{"compound": "amorphous InGaZnO4 of low density (4.75 g/cm³)", "system": "In atom (neighbours O at 2.07, 2.09, 2.09, 2.11 and 2.26 Å; nearest metal Ga at 3.34 Å; 2.65 Å from the defect) at interstitial H (charge +1; as a hydroxyl; nearest metals In at 2.5 Å, In at 2.5 Å, Zn at 2.6 Å, In at 2.7 Å and In at 2.7 Å)", "method": "LAK on r²SCAN geometries", "remark": "such values missed their lab check, which had only other elements; a learned potential made the glass", "quadrupole coupling C_Q of ¹¹⁵In [MHz]": 221, "field-gradient asymmetry η": 0.47}